Computed values

- β-Cu2V2O7 [C2/c]: Boltzmann equation in r²SCAN+U (remark: without scattering by spins) ratio of the best direction's lattice thermal conductivity to the worst's at 300 K by the Boltzmann equation in r2SCAN+U 1.82, lattice thermal conductivity in its worst direction at 300 K by the Boltzmann equation in r2SCAN+U 1.28 W/(m K), mean lattice thermal conductivity in r2SCAN+U at 300 K 1.83 W/(m K)
- Ca2TaMoO6 [P21/m]: Boltzmann equation in r²SCAN+U (remark: without scattering by spins) ratio of the best direction's lattice thermal conductivity to the worst's at 300 K by the Boltzmann equation in r2SCAN+U 1.07, lattice thermal conductivity in its worst direction at 300 K by the Boltzmann equation in r2SCAN+U 5.21 W/(m K), mean lattice thermal conductivity in r2SCAN+U at 300 K 5.40 W/(m K)
- K2NiO2 [I4/mmm]: Boltzmann equation in r²SCAN+U (remark: without scattering by spins) ratio of the best direction's lattice thermal conductivity to the worst's at 300 K by the Boltzmann equation in r2SCAN+U 1.48, lattice thermal conductivity in its worst direction at 300 K by the Boltzmann equation in r2SCAN+U 3.27 W/(m K), mean lattice thermal conductivity in r2SCAN+U at 300 K 3.79 W/(m K)
- triclinic Li3Ni5O10 (lithium nickel oxide) [P1]: Boltzmann equation in r²SCAN+U (remark: without scattering by spins) ratio of the best direction's lattice thermal conductivity to the worst's at 300 K by the Boltzmann equation in r2SCAN+U 4.97, lattice thermal conductivity in its worst direction at 300 K by the Boltzmann equation in r2SCAN+U 2.70 W/(m K), mean lattice thermal conductivity at 300 K by the Boltzmann equation in r2SCAN+U 9.48 W/(m K), mean lattice thermal conductivity in r2SCAN+U at 300 K in grains of 50 nm 5.9 W/(m K)
- cubic Ni2GeO4 [Fd-3m]: Boltzmann equation in r²SCAN+U (remark: without scattering by spins) ratio of the best direction's lattice thermal conductivity to the worst's at 300 K by the Boltzmann equation in r2SCAN+U 1.00, lattice thermal conductivity in its worst direction at 300 K by the Boltzmann equation in r2SCAN+U 35.75 W/(m K), mean lattice thermal conductivity in r2SCAN+U at 300 K 35.8 W/(m K)
- double perovskite Ho2NiMnO6: Boltzmann equation in r²SCAN+U (remark: without scattering by spins) ratio of the best direction's lattice thermal conductivity to the worst's at 300 K by the Boltzmann equation in r2SCAN+U 1.11, lattice thermal conductivity in its worst direction at 300 K by the Boltzmann equation in r2SCAN+U 6.75 W/(m K), mean lattice thermal conductivity in r2SCAN+U at 300 K 7.13 W/(m K)
- orthorhombic VO (vanadium oxide) [Pmmn]: Boltzmann equation in r²SCAN+U (remark: without scattering by spins) ratio of the best direction's lattice thermal conductivity to the worst's at 300 K by the Boltzmann equation in r2SCAN+U 1.32, lattice thermal conductivity in its worst direction at 300 K by the Boltzmann equation in r2SCAN+U 55.59 W/(m K), mean lattice thermal conductivity in r2SCAN+U at 300 K 63.8 W/(m K)
- LuWO4 [P2/c]: Boltzmann equation in r²SCAN+U (remark: without scattering by spins) ratio of the best direction's lattice thermal conductivity to the worst's at 300 K by the Boltzmann equation in r2SCAN+U 1.80, lattice thermal conductivity in its worst direction at 300 K by the Boltzmann equation in r2SCAN+U 4.53 W/(m K), mean lattice thermal conductivity at 300 K by the Boltzmann equation in r2SCAN+U 6.60 W/(m K), mean lattice thermal conductivity in r2SCAN+U at 300 K in grains of 20 nm 2.95 W/(m K)
- Cr2GeSeO8 [Cmmm]: Boltzmann equation in r²SCAN+U (remark: without scattering by spins) ratio of the best direction's lattice thermal conductivity to the worst's at 300 K by the Boltzmann equation in r2SCAN+U 1.90, lattice thermal conductivity in its worst direction at 300 K by the Boltzmann equation in r2SCAN+U 22.60 W/(m K), mean lattice thermal conductivity in r2SCAN+U at 300 K 33.5 W/(m K)
- monoclinic HfV2O6 (hafnium vanadium oxide) [C2/m]: Boltzmann equation in r²SCAN+U (remark: without scattering by spins) ratio of the best direction's lattice thermal conductivity to the worst's at 300 K by the Boltzmann equation in r2SCAN+U 1.87, lattice thermal conductivity in its worst direction at 300 K by the Boltzmann equation in r2SCAN+U 4.74 W/(m K), mean lattice thermal conductivity in r2SCAN+U at 300 K 7.02 W/(m K)
- HoVO3 [Pnma]: Boltzmann equation in r²SCAN+U (remark: without scattering by spins) ratio of the best direction's lattice thermal conductivity to the worst's at 300 K by the Boltzmann equation in r2SCAN+U 1.16, lattice thermal conductivity in its worst direction at 300 K by the Boltzmann equation in r2SCAN+U 6.19 W/(m K), mean lattice thermal conductivity in r2SCAN+U at 300 K 6.58 W/(m K)
- NiO [Fm-3m]: Boltzmann equation in r²SCAN+U (remark: without scattering by spins) ratio of the best direction's lattice thermal conductivity to the worst's at 300 K by the Boltzmann equation in r2SCAN+U 1.00, lattice thermal conductivity in its worst direction at 300 K by the Boltzmann equation in r2SCAN+U 41.94 W/(m K), mean lattice thermal conductivity in r2SCAN+U at 300 K 41.9 W/(m K) [experiment: thermal conductivity 45 W/(m K) (298 K)]
- Ba2SrY2Cu2PtO10 [C2/m]: Boltzmann equation in r²SCAN+U (remark: without scattering by spins) ratio of the best direction's lattice thermal conductivity to the worst's at 300 K by the Boltzmann equation in r2SCAN+U 1.51, lattice thermal conductivity in its worst direction at 300 K by the Boltzmann equation in r2SCAN+U 2.92 W/(m K), mean lattice thermal conductivity at 300 K by the Boltzmann equation in r2SCAN+U 3.85 W/(m K), mean lattice thermal conductivity in r2SCAN+U at 300 K in grains of 50 nm 2.5 W/(m K)
- triclinic MgNb4VO12 (magnesium niobium vanadium oxide) [P1]: Boltzmann equation in r²SCAN+U (remark: without scattering by spins) ratio of the best direction's lattice thermal conductivity to the worst's at 300 K by the Boltzmann equation in r2SCAN+U 1.57, lattice thermal conductivity in its worst direction at 300 K by the Boltzmann equation in r2SCAN+U 4.45 W/(m K), mean lattice thermal conductivity at 300 K by the Boltzmann equation in r2SCAN+U 5.84 W/(m K)
- mcbirneyite (Cu3V2O8): Boltzmann equation in r²SCAN+U (remark: without scattering by spins) ratio of the best direction's lattice thermal conductivity to the worst's at 300 K by the Boltzmann equation in r2SCAN+U 2.82, lattice thermal conductivity in its worst direction at 300 K by the Boltzmann equation in r2SCAN+U 1.44 W/(m K), mean lattice thermal conductivity at 300 K by the Boltzmann equation in r2SCAN+U 2.84 W/(m K), mean lattice thermal conductivity in r2SCAN+U at 300 K in grains of 20 nm 1.91 W/(m K)
- triclinic AuCrO4 (gold chromium oxide) [P-1]: Boltzmann equation in r²SCAN+U (remark: without scattering by spins) ratio of the best direction's lattice thermal conductivity to the worst's at 300 K by the Boltzmann equation in r2SCAN+U 2.47, lattice thermal conductivity in its worst direction at 300 K by the Boltzmann equation in r2SCAN+U 6.10 W/(m K), mean lattice thermal conductivity at 300 K by the Boltzmann equation in r2SCAN+U 11.37 W/(m K), mean lattice thermal conductivity in r2SCAN+U at 300 K in grains of 50 nm 5.2 W/(m K)